First-principles data

formula, symmetry, case, functional, remark, result
ScFe5Ga7, Cm, "neutral Sc-on-Ga antisite (next to 5 Fe, 5 Ga and 2 Sc), 26-atom cell, from the pure elements", r2SCAN+rVV10, doubtful: it includes the strain energy of another functional's geometry, E_f 0.34 eV
tetragonal Ru5Pt4, I4/mmm, "(100) slab, 8.1 Å thick", HISS, -, work function 4.69 eV
monoclinic Bi5SbS2Te7, Cm, "nanosheet, 1 layer thick", rVV10, -, ionisation energy 5.61 eV
MgV4O8, Pm, "neutral Mg-on-V antisite (site 4 of 4), 26-atom cell, from the pure elements", r2SCAN, -, E_f -0.50 eV
BaGaAlTe4, -, "(100) film, about 8 Å thick (on the ordered crystal's own axes), with S for the outermost Te", PBEsol, -, ionisation energy 5.52 eV
orthorhombic Ta5Pd, Cmmm, "(100) slab, 6.9 Å thick", r2SCAN, -, surface energy per unit area 2.44 J/m^2
monoclinic OsBiSe, P2_1/c, "(001) slab, 12.0 Å thick", optPBE-vdW, doubtful: it includes the strain energy of another functional's geometry, surface energy per unit area 1.13 J/m^2
Hf4Ta4GaSi3, P2, -, r2SCAN+SOC, -, calculated Eg 0.00 eV
hexagonal Sc2RhGa3, P6_3/mmc, "Zn on the Ga site, site fraction 1/18", SG4, "doubtful: the average over energy may be far from the value at the Fermi level itself, and can even change the other way", density of electronic states g(E) within roughly 0.4 eV on either side of the Fermi level 0.597 states/eV per atom
hexagonal BaPdAg, P-6m2, "Cd on the Ag site, site fraction 1/12", r2SCAN+D3(BJ), -, density of electronic states g(E) within roughly 0.4 eV on either side of the Fermi level 0.347 states/eV per atom
triclinic CdSnSe2, P-1, "neutral Sn self-interstitial, 24 atoms per supercell, pure elements as reference", PET-MAD-S 1.6 (machine-learned potential), -, E_f 2.34 eV
RbNiBr3, P63/mmc, "(11-20) surface, 10.9 Å film", PBEsol, not the ground state, electron affinity (EA) 4.88 eV
monoclinic RbKBa4Bi2O10, C2/m, -, PBEsol, -, bulk elastic modulus 75 GPa
trigonal CaScCu2Ga2, P-3m1, "(11-20) slab, 8.6 Å thick", r2SCAN+D3(BJ)-ATM, -, work function 4.03 eV
triclinic Sc2Bi3SbTe9, P1, "neutral Te vacancy (site 4 of 9), 30 atoms per supercell, pure elements as reference", rVV10, -, E_f 1.51 eV
tetragonal Rb4KF5, I4/m, -, r2SCAN, -, calculated largest spacing between adjacent energy levels near the Fermi level 6.427 eV; calculated gap between the highest occupied and lowest unoccupied levels 6.427 eV